Computed values

Compound & Case & Theory & Remark & Result \\
\hline
clean (0001) facet of Ru & reaction RuO4 → RuO3* + O* at a full inhibitor layer of CF3COOH (bound by CF3COOH → C2O2F3* + ½ H2; 6.3 per nm²), less one molecule per cell,, 1.57 nm² cell & r²SCAN+rVV10 & the inhibitors move aside, over an unknown barrier & shorter reacting Ru–O bond distance at the saddle point 2.06 angstrom; transition-state Ru-O distance of the reacting pairs, longer of the two 2.16 angstrom \\
gaseous Cr(CO)5 & name: pentacarbonylchromium & ωB97X-D3(BJ) & - & Hirshfeld charge of the chromium atom 0.29 e; minimum Hirshfeld fragment charge of one carbonyl ligand -0.11 e; highest net charge on an individual carbonyl ligand from Hirshfeld population analysis -0.04 e \\
free-standing Hf0.5Zr0.5O2 slab (parent phase: polar orthorhombic Pca21, orientation: (101), cation layers: 8) & polar axis c, Hf and Zr in alternate planes, with 5 H2O taken up on each face per 37 Å² cell & r²SCAN+rVV10 & not checked against measurements & mean Bader charge of H2O bound to no cations (at the polarization's negative face) 0.00 e; average length of the bond from H2O to its 1 coordinating metal ion at the negative polar termination 2.22 angstrom; average net Bader charge of 1-fold cation-coordinated H2O at the negative polar surface -0.01 e \\
clean adatom-covered Ge(111)-(2×2) surface & neutral As atom on Ge's site, 1.66 nm² cell & r²SCAN+rVV10 & this method missed its lab check; its electronic state is in doubt & segregation energy from the sixth atomic layer to the top atomic layer (a site that bears an adatom) (negative if favourable) -0.64 eV \\